Simulation summary

Within r²SCAN+SOC, K3In2Br5 (space group I4/mmm, tetragonal) is found to have an orientationally averaged effective hole mass (harmonic average) of 0.473 m₀.
Within hybrid DFT (HSE06), Al2Ga2SeTe5 (space group P1) is found to have a theoretical energy band gap of 0.98 eV.
Within DFT (LDA), Zr6PdIn (space group Pm-3, cubic) is found to have a density of states within about 0.4 eV of the Fermi energy of 1.086 states/eV per atom.
BaIn3Bi2 (space group C2/m, monoclinic) was studied in DFT-PBEsol, where its bulk modulus equals 23 GPa.
Within DFT (r2SCAN), a neutral Al-on-In antisite (site 2 of 5) in In7AlAs8 (space group Pmm2, orthorhombic) (32-atom supercell, elemental reference states) is found to have a formation enthalpy of -0.38 eV.
Within HSEsol, Au at the Ag position (site 2 of 2) in Ag2CuPTe4 (space group I-4, tetragonal) (substituted fraction x = 1/8) is found to have a theoretical largest spacing between adjacent energy levels near the Fermi level of 0.465 eV and a theoretical occupied-unoccupied gap of 0.465 eV.
The (001) surface of K2OsBr6 (space group C2/m) (11.9 Å film) was studied in optPBE-vdW, where its density of states within about 0.2 eV of the Fermi energy equals 0.666 states/eV per atom, its spin polarisation near the Fermi level equals -99.92 % and its maximum local spin moment equals 1.426 μ_B.
A neutral P-on-As antisite in B5N3PAs (space group Imm2, orthorhombic) (supercell size: 50 atoms) was studied in TASK, where its theoretical largest spacing between adjacent energy levels near the Fermi level equals 1.040 eV and its theoretical occupied-unoccupied gap equals 1.040 eV.
HfSnGe2O8 (space group Cmmm, orthorhombic) was studied in DFT-PBEsol, where its formation energy equals -2.11 eV per atom.
A (001)-oriented surface of RhNbO4 (space group P2/c, monoclinic) (12.8 Å slab) was studied in r²SCAN+D3(BJ), where its electron affinity χ equals 5.53 eV.
Within DFT-PBEsol, Ca3Au2AgIn3 (space group P-62m, hexagonal) (remark: without LO-TO splitting) is found to have an ω_max(Γ) of 184 cm-1.
A (001)-oriented surface of orthorhombic LuFeO3 (space group Pnma, orthorhombic) (10.1 Å slab) was studied in optPBE-vdW, where its magnetic moment equals 0.72 μB/atom.
Within r²SCAN+D3(BJ)-ATM, a (010)-oriented surface of SrMgAgAl2 (space group Imm2, orthorhombic) (9.0 Å slab) (remark: doubtful) is found to have a density of states within about 0.2 eV of the Fermi energy of 0.607 states/eV per atom.
Within WC, In substituting for Mg in BaMgAg (space group Pnma) (1 in 8) (remark: doubtful: it includes the strain energy of another functional's geometry) is found to have a substitution energy of -0.54 eV.
Within DFT-PBEsol, the neutral Pt vacancy (site 3 of 5) in Ti3CrPt12 (space group P4/mmm, tetragonal) (32-atom supercell, elemental reference states) is found to have a formation enthalpy of 2.28 eV.
Within BEEF-vdW, Pt at the Au position in Sc3NiAu2 (space group P4/mmm, tetragonal) (substituted fraction x = 1/8) is found to have a density of states within about 0.4 eV of the Fermi energy of 0.819 states/eV per atom.